bare (10-10) face of AlN, surface Al atom (bonded to 3 N, and to N of the adsorbate; level with the adsorbate-free surface's top heavy atom; one of 2 alike) beside the adsorbed product of the step N2H4 → NHNH2* + H* (N2H4 dissociates at a bond to H), areal coverage of 1.08 per square nanometer | PBEsol ΔSCF on r²SCAN+rVV10 geometries (remark: its lab check passed, but had no case like this; the product may have lower forms) | EB(Al 2p3/2) − EB(substrate Al 2p3/2) 0.28 eV
a-Al2O3 (7.2 F/nm²), surface Al atom (bonded to F and 3 O; 1.5 Å below the adsorbate-free surface's top heavy atom) beside reacted SiHCl3 (split into Cl2HSi (on O) and Cl (on Al)), areal coverage of 0.90 per square nanometer | PBEsol ΔSCF on r²SCAN+rVV10 geometries (remark: its lab check passed, but had no case like this; one small patch, and a learned potential made the glass; the surface is metastable, as it has a lower form; other products may be lower) | EB(Al 2p3/2) − EB(substrate Al 2p3/2) -0.15 eV
hydroxylated m-HfO2(001) at a bridging OH coverage of 7.6 nm⁻², Al atom (in AlCl2; bonded to 2 Cl, and to 3 O of the surface) of the adsorbed product of the step O-H* + AlCl3 → O-AlCl2* + HCl, areal coverage of 0.95 per square nanometer | PBEsol ΔSCF on r²SCAN+rVV10 geometries (remark: not checked against measurements; the product may have lower forms) | Al 2p3/2 core-level shift with respect to Al bound to 3 Cl atoms in gaseous AlCl3 -3.33 eV
bare (110) face of NiAl, surface Al atom (bonded to 6 Ni and 2 Al, and to Cl of the adsorbate; 0.1 Å above the adsorbate-free surface's top heavy atom) beside intact adsorbed WOCl4, areal coverage of 1.08 per square nanometer | RPBE ΔSCF on r²SCAN+rVV10 geometries (remark: its lab check passed, but had no case like this; partly dissociated, with a bond stretched by over 18%) | EB(Al 2p3/2) − EB(substrate Al 2p3/2) 0.37 eV
amorphous Ta2O5 with 4.7 OH per nm², Al atom (in C2H5Al; bonded to C, and to 3 O of the surface) of the adsorbed product of the step O-H* + O-AlEt2* → (O)2AlEt* + C2H6 (earlier: AlEt3 monomer binds at O-H and loses Et as C2H6), coverage 0.79 per nm² | PBEsol ΔSCF on r²SCAN+rVV10 geometries (remark: not checked against measurements; one small patch, and a learned potential made the glass; the surface is metastable, as it has a lower form; the product may have lower forms) | ΔEB(Al 2p3/2) vs. gas-phase Al(C2H5)3 (Al bonded to 3 C) -0.64 eV
pristine β-Ga2O3(010), Al atom (in C2H6Al; bonded to 2 C, and to 2 O of the surface) of reacted AlMe3 (split into C2H6Al (on Ga and O) and CH3 (on Ga)), areal coverage of 0.73 per square nanometer | PBEsol ΔSCF on r²SCAN+rVV10 geometries (remark: not checked against measurements; the surface is metastable, as it has a lower form; other products may be lower) | binding-energy shift ΔEB of the Al 2p3/2 level relative to Al with 3 C neighbors in gaseous Me3Al 0.62 eV
bare Ge(100), with buckled dimers (p(2×2)), Al atom (in C4H10AlO; bonded to O and C, and to 2 Ge of the surface) of the adsorbed product of the step AlMe2(OiPr) → AlMe(OiPr)* + Me*, coverage 0.78 per nm² | PBEsol ΔSCF on r²SCAN+rVV10 geometries (remark: not checked against measurements; the product may have lower forms) | relative Al 2p3/2 binding energy (zero at Al bonded to O and 2 C in gas-phase Me2AlOiPr) -0.86 eV
pristine β-Si3N4(10-10), Al atom (in AlCl; bonded to Cl, and to 3 N of the surface) of reacted AlCl3 (split into AlCl (on N) and 2 × Cl (on Si)), areal coverage of 0.76 per square nanometer | r²SCAN ΔSCF on r²SCAN+rVV10 geometries (remark: not checked against measurements; other products may be lower) | Al 2p3/2 core-level shift with respect to Al bound to 3 Cl atoms in gaseous AlCl3 -2.39 eV | Al 2p3/2 XPS shift due to initial-state effects, relative to Al with 3 bonded Cl neighbors in AlCl3 vapor -0.95 eV | final-state contribution to the Al 2p3/2 core-level shift relative to Al bonded to 3 Cl in gas-phase AlCl3 -1.44 eV
clean anatase TiO2(101) surface, Al atom (bonded to 3 C, and to O of the surface) of intact adsorbed AlEt3, areal coverage of 0.86 per square nanometer | HSE06 ΔSCF on r²SCAN+rVV10 geometries (remark: not checked against measurements; at best metastable, as a reacted form is lower) | ΔEB(Al 2p3/2) vs. gas-phase Al(C2H5)3 (Al bonded to 3 C) -1.37 eV
hydroxylated wurtzite ZnO(0001) with a bridging OH density of 5.6 × 10¹⁴ cm⁻², Al atom (in C4H10Al; bonded to 2 C, and to 2 O of the surface) of reacted AlEt3 (split into C4H10Al (on O) and C2H5 (on Zn)), areal coverage of 0.92 per square nanometer | HSE06 ΔSCF on r²SCAN+rVV10 geometries (remark: not checked against measurements; the slab has an unscreened polarization field; other products may be lower) | ΔEB(Al 2p3/2) vs. gas-phase Al(C2H5)3 (Al bonded to 3 C) -2.57 eV
bare α-quartz SiO2(0001), closed by siloxane bridges, Al atom (bonded to 2 C and Cl, and to O of the surface) of intact adsorbed AlMe2Cl, coverage 0.70 per nm² | r²SCAN ΔSCF on r²SCAN+rVV10 geometries (remark: not checked against measurements) | Al 2p3/2 core-level shift (CLS) referenced to Al coordinated by 2 C and Cl in the free AlMe2Cl molecule -1.42 eV | initial-state term of the Al 2p3/2 core-level shift versus Al with 2 C and Cl neighbours in AlMe2Cl vapour -0.61 eV | final-state relaxation contribution to the Al 2p3/2 BE shift with respect to the Al atom bonded to 2 C and Cl in the gas-phase dimethylaluminum chloride molecule -0.81 eV